Within HSE06+BSE, GaAgCl₃Br (space group P1) (+2% axial strain along [100] at fixed cross-section) is found to have an Eb (lowest direct exciton) of 1.284 eV, a lowest optically allowed excitonic transition energy of 3.458 eV and a n at 589 nm including e–h interaction of 1.850.

Cd₂Ir₃Zr₂ (space group R-3m) (-1.2% strain applied along the [1-100] axis) was studied in HSEsol, where its average DOS within approximately ±0.2 eV of the Fermi level equals 0.394 states/eV per atom, its strain energy per atom equals 1.530 meV per atom and its uniaxial normal stress (compression negative) equals -2.214 GPa.

Within PBEsol+SOC, Fr3TeSe (space group P-6) (remark: doubtful: it includes the strain energy of another functional's geometry) is found to have a formation energy from the elements of -0.92 eV atom⁻¹.

Within HSE06, PbSr₂S₃ (space group P-3m1) is found to have a calculated Eg of 2.78 eV.

NiZnP (space group F-43m) was studied in LAK, where its volume per atom equals 14.2 A^3/atom.

NbTaHfSi₆ (space group P2) was studied in PET-OMAD-S (machine-learned potential) (remark: without LO-TO splitting), where its ω_max(Γ) equals 379 cm^-1.

Within r2SCAN+D3(BJ), iron monosulfide (space group P4/nmm) (-2% strain applied along the [100] axis) is found to have a lowest zone-center optical phonon frequency (negative if imaginary) of 261.5 cm^-1.

Cu2GaAlO2Se2 (space group C2) was studied in PBEsol, where its formation energy from the elements equals -0.93 eV atom⁻¹.